Calculated properties

With r2SCAN+rVV10, we obtain for MnBr2Cl (Ama2) a volume of 26 Å³/atom. With optB88-vdW, we obtain for orthorhombic CoMnSi (+1% biaxial strain in the (001) plane) a magnetic moment of 1.1 μB/atom. Calculations on α-HgS (-1.5% biaxial strain in the (11-20) plane) with rev-vdW-DF2 yield an energy relative to the unstrained cell of 1.712 meV/atom and a mean in-plane stress, positive in tension of -0.760 GPa. Calculations on Al₂As₂Ga₃N₃ (C2) (-1.5% biaxial strain in the (001) plane) with HSE yield a calculated smallest direct gap of 2.214 eV, a hole mass (harmonic mean over directions) of 1.273 m_e, an energy relative to the unstrained cell of 5.194 meV/atom and a mean in-plane stress, positive in tension of -3.639 GPa. Calculations on Ag₂BaGe₃ (P6/mmm) with SevenNet-l3i5 (machine-learned potential) yield a formation energy of -0.2 eV/atom. Calculations on CoCu (R-3m) with GGA-PBEsol yield a formation energy of 0.1 eV/atom. With PBEsol+D3(BJ), we obtain for Ga₂Mg₂S₅ (P-3m1) a calculated smallest direct gap of 1.287 eV. Calculations on PtSe₂TaTe₂ (P-3m1) with r2SCAN+rVV10 yield a lattice constant a of 3.711 Å, a lattice constant c of 12.35 Å, a density of 8.899 g/cm³ and a mean distance to the nearest neighbour of 2.652 Å. Calculations on MgN₂Sc₆Zn (R32) with AM05 (remark: doubtful: it includes the strain energy of another functional's geometry) yield a formation energy of -1.0 eV/atom. Calculations on ZnCN2 (R-3m) (+1% uniaxial strain along [1-100]) with HSE yield a calculated smallest direct gap of 4.743 eV. Calculations on Pt₁₀TaTi (Pmmm) with DFT-LDA (remark: doubtful: it includes the strain energy of another functional's geometry) yield a formation energy of -0.6 eV/atom. Calculations on CaGe₂PdPt (I-4m2) with MACE-MPA-0 (machine-learned potential) yield a lowest optical phonon at the zone centre (negative if imaginary) of 43.23 cm⁻¹. Calculations on HfS₆TaZr (Cm) with r2SCAN+D3(BJ) yield a bulk modulus of 42 GPa. With GGA-PBEsol, we obtain for CuPo₂Rb₂ (Ibam) (+1.5% biaxial strain in the (001) plane) a density of states within about 0.2 eV of the Fermi level of 0.852 states/eV per atom, an energy relative to the unstrained cell of 1.551 meV/atom and a mean in-plane stress, positive in tension of 0.457 GPa. Calculations on AsCa₂Ni₃ (R-3m) with TM (remark: doubtful: it includes the strain energy of another functional's geometry) yield a formation energy of -0.4 eV/atom. With PBEsol+D3, we obtain for Cs₃KRb₂Te₆ (Imm2) (remark: doubtful: it includes the strain energy of another functional's geometry) a formation energy of -0.9 eV/atom. With GGA-PBEsol, we obtain for Cr₃N₇Ti₂Zr₂ (R3m) a formation energy of -1.3 eV/atom. With SCAN, we obtain for Al₅As₄In₂P₃ (R3m) (at 2 GPa) a hole mass (harmonic mean over directions) of 0.278 m_e. With r²SCAN, we obtain for Al₂CdO₄ (P2₁/m) (+2% biaxial strain in the (001) plane, other dimensions held) an electron effective mass of 0.37 m_e. With rev-vdW-DF2, we obtain for Al₃As₃B₅N₅ (P3m1) a volume of 11 Å³/atom. Calculations on CN₂NbTi₃ (Imm2) (on the lattice of Hf3NbCN2) with r²SCAN yield a mean distance to the nearest neighbour of 2.157 Å and a mean distance from the Ti site to its first shell of neighbours of 2.242 Å. Calculations on NbWFe2Co8 (P-4m2) (+2.25% biaxial strain in the (100) plane, other dimensions held) with CHGNet 0.3.0 (machine-learned potential) yield an energy relative to the unstrained cell of 18.00 meV/atom and a mean in-plane stress, positive in tension of 9.892 GPa. Calculations on F₄O₂Os (P6₁) (+1.5% biaxial strain in the (0001) plane, other dimensions held) with r2SCAN+D3(BJ) yield an energy relative to the unstrained cell of 0.659 meV/atom and a mean in-plane stress, positive in tension of 0.493 GPa. Calculations on AuCs₃K₂P₂ (R-3m) with GGA-PBEsol yield a calculated smallest direct gap of 1.255 eV.